First-principles data

| Compound | Symmetry | Method | Result |
|---|---|---|---|
| NpInTlBr$_6$ | P4$_2$nm, no. 102 | r2SCAN+U | nearest-neighbour Np–Br distance 2.77 Å; nearest-neighbour In–Br distance 3.17 Å; nearest-neighbour Tl–Br distance 3.27 Å |
| In$_2$Pd$_9$Mg | P4/mmm, no. 123 | r2SCAN meta-GGA | nearest-neighbour Mg–Pd distance 2.78 Å; nearest-neighbour Pd–Pd distance 2.78 Å; nearest-neighbour Pd–In distance 2.81 Å |
| RhRuFeGe | F$\bar{4}$3m, no. 216 | r2SCAN meta-GGA | nearest-neighbour Fe–Ru distance 2.59 Å; nearest-neighbour Rh–Ge distance 2.59 Å; nearest-neighbour Ru–Ge distance 2.59 Å |
| Mo$_5$C$_2$ | C2/c, no. 15 | r2SCAN meta-GGA | nearest-neighbour Mo–C distance 2.10 Å |
| CrSbP$_2$O$_8$ | P2$_1$/m, no. 11 | r2SCAN+U | nearest-neighbour P–O distance 1.48 Å; nearest-neighbour Cr–O distance 1.93 Å; nearest-neighbour Sb–O distance 2.01 Å |
| Cu$_3$O$_5$B | P2$_1$/c, no. 14 | r2SCAN meta-GGA | nearest-neighbour B–O distance 1.37 Å; nearest-neighbour Cu–O distance 1.82 Å |
| VUCeO$_6$ | P$\bar{3}$1c, no. 163 | r2SCAN+U | nearest-neighbour V–O distance 2.02 Å; nearest-neighbour U–O distance 2.09 Å; nearest-neighbour Ce–O distance 2.42 Å |
| Ir$_3$GdB$_2$ | P6/mmm, no. 191 | r2SCAN meta-GGA | nearest-neighbour Ir–B distance 2.19 Å; nearest-neighbour Gd–Gd distance 2.95 Å |
| CoMg$_2$La | Cmcm, no. 63 | r2SCAN meta-GGA | nearest-neighbour Mg–Co distance 2.76 Å; nearest-neighbour La–Co distance 2.97 Å |
| BaLa2TiN4 | Cmcm | r2SCAN meta-GGA | nearest-neighbour Ti–N distance 1.87 Å; nearest-neighbour La–N distance 2.52 Å; nearest-neighbour Ba–N distance 2.98 Å |
| URb$_2$Se$_2$S$_2$ | Immm, no. 71 | r2SCAN+rVV10 | nearest-neighbour U–S distance 2.42 Å; nearest-neighbour U–Se distance 2.77 Å; nearest-neighbour Rb–S distance 3.29 Å |
| Pu$_3$CaBa$_4$O$_{12}$ | C2/m, no. 12 | r2SCAN+U | nearest-neighbour Pu–O distance 2.05 Å; nearest-neighbour Ca–O distance 2.31 Å; nearest-neighbour Ba–O distance 2.79 Å |
| VLiSeS | P6$_3$mc, no. 186 | r2SCAN meta-GGA | nearest-neighbour V–S distance 2.44 Å; nearest-neighbour V–Se distance 2.53 Å; nearest-neighbour Li–S distance 2.54 Å |
| Cs2TlRuF6 | Fm-3m | r2SCAN meta-GGA | nearest-neighbour Ru–F distance 2.01 Å; nearest-neighbour Tl–F distance 2.63 Å; nearest-neighbour Cs–F distance 3.30 Å |
| BaTbMn2O6 | Cmmm | r2SCAN+U | nearest-neighbour Mn–O distance 1.91 Å; nearest-neighbour Tb–O distance 2.39 Å; nearest-neighbour Ba–O distance 2.66 Å |
| Pd$_3$Te$_8$ | R$\bar{3}$, no. 148 | r2SCAN+rVV10 | nearest-neighbour Pd–Te distance 2.67 Å |
| CoRbAsO$_4$ | R$\bar{3}$, no. 148 | r2SCAN+U | nearest-neighbour As–O distance 1.67 Å; nearest-neighbour Co–O distance 2.09 Å; nearest-neighbour Rb–O distance 2.85 Å |
| KSb2Se4 | P-1 | r2SCAN+rVV10 | nearest-neighbour Se–Se distance 2.40 Å; nearest-neighbour Sb–Se distance 2.57 Å; nearest-neighbour K–Se distance 3.30 Å |
| FeRhP6 | C2/m | r2SCAN meta-GGA | nearest-neighbour Fe–P distance 2.24 Å; nearest-neighbour P–P distance 2.24 Å; nearest-neighbour Rh–P distance 2.33 Å |
| Pb$_3$Gd | Pm$\bar{3}$m, no. 221 | r2SCAN meta-GGA | nearest-neighbour Gd–Pb distance 3.44 Å |
| Ba2Cu2In | Cmmm | r2SCAN meta-GGA | nearest-neighbour Cu–Cu distance 2.49 Å; nearest-neighbour Cu–In distance 3.33 Å; nearest-neighbour Ba–Cu distance 3.34 Å |
| Ti(AsO4)F | C2/c | r2SCAN meta-GGA | nearest-neighbour As–O distance 1.67 Å; nearest-neighbour Ti–O distance 1.90 Å; nearest-neighbour Ti–F distance 1.96 Å |
| AlAg$_2$F$_5$ | Cmcm, no. 63 | r2SCAN meta-GGA | nearest-neighbour Al–F distance 1.78 Å; nearest-neighbour Ag–F distance 2.34 Å |
| Y8Pt3AsTe4 | R-3m | r2SCAN+rVV10 | nearest-neighbour Y–Pt distance 2.83 Å; nearest-neighbour Y–As distance 2.90 Å; nearest-neighbour Y–Te distance 3.11 Å |
| Cu$_2$Ni$_5$Co | I4/mmm, no. 139 | r2SCAN meta-GGA | nearest-neighbour Co–Ni distance 2.43 Å; nearest-neighbour Ni–Ni distance 2.43 Å; nearest-neighbour Cu–Cu distance 2.50 Å |
| Ga$_4$Pd$_2$La | Pnma, no. 62 | r2SCAN meta-GGA | nearest-neighbour Pd–Ga distance 2.47 Å; nearest-neighbour La–Ga distance 3.20 Å |
| PbCl$_3$ | Pmmn, no. 59 | r2SCAN+rVV10 | nearest-neighbour Cl–Cl distance 2.61 Å; nearest-neighbour Pb–Cl distance 2.95 Å |
| TaTlOBr$_2$Cl$_2$ | C2, no. 5 | r2SCAN+rVV10 | nearest-neighbour Ta–O distance 1.84 Å; nearest-neighbour Ta–Cl distance 2.39 Å; nearest-neighbour Ta–Br distance 2.54 Å; nearest-neighbour Tl–Cl distance 3.27 Å |
| HfPdSn | P63mc | r2SCAN meta-GGA | nearest-neighbour Pd–Sn distance 2.69 Å; nearest-neighbour Hf–Pd distance 2.78 Å |
| HoDy$_2$K$_3$Se$_6$ | C2/m, no. 12 | r2SCAN+rVV10 | nearest-neighbour Ho–Se distance 2.86 Å; nearest-neighbour Dy–Se distance 2.87 Å; nearest-neighbour K–Se distance 3.26 Å |
| SrGa2P2 | P63/mmc | r2SCAN meta-GGA | nearest-neighbour Ga–Ga distance 2.45 Å; nearest-neighbour Ga–P distance 2.45 Å; nearest-neighbour Sr–P distance 3.05 Å |
| La3YZr4O14 | R-3m | r2SCAN meta-GGA | nearest-neighbour Zr–O distance 2.10 Å; nearest-neighbour Y–O distance 2.21 Å; nearest-neighbour La–O distance 2.36 Å |